Simulation summary

amorphous SiO2 with 4.1 OH/nm², full inhibitor layer of aniline (bound by aniline + OH* → C6H6N* + H2O), 1.45 nm² periodic slab, molecular surface concentration 3.4 nm⁻² by r2SCAN+rVV10 (remark: one patch of a glass that a learned potential made; the full layer is unfavourable at 200 °C and 100 Pa; the slab has a lower form; this layer may not form) -> top of the occupied states of the slab on the absolute (vacuum) energy scale -5.15 eV, slab CBM vs. vacuum -1.30 eV
initially unpassivated silicon (111), 2×2 adatom model with rest atoms, after adsorbing 15.6 hydrogen atoms per nm², surface unit cell of 1.53 nm² by r2SCAN+rVV10 (remark: a rebuilt layer, which a real surface needn't reach; this method missed its lab check on level shifts) -> energy of the slab's highest occupied electronic state, with the vacuum level at zero -4.99 eV, LUMO level of the slab relative to vacuum -3.68 eV